DFT results

[r²SCAN] MgHf₃Pd₁₂ in P4/mmm: interband ε2 (3 eV) = 19, interband ε2 (5 eV) = 7.4
[r²SCAN] Ca₂PdAlO₆ in P2₁/c: interband ε2 (3 eV) = 9.0, interband ε2 (5 eV) = 2.7
[r²SCAN] Cu₃Ag in P2₁/m: interband ε2 (0.5 eV) = 40, interband ε2 (0.75 eV) = 8.5, interband ε2 (1 eV) = 3.2, interband ε2 (1.25 eV) = 1.6, interband ε2 (1.5 eV) = 0.89, interband ε2 (2 eV) = 5.7
[r2SCAN+rVV10] Ca₄La₂Sb₃O₂ in I4/mmm: interband ε2 (0.5 eV) = 3.2, interband ε2 (0.75 eV) = 0.96, interband ε2 (1 eV) = 0.79, interband ε2 (1.25 eV) = 0.38, interband ε2 (1.5 eV) = 0.83, interband ε2 (2 eV) = 2.6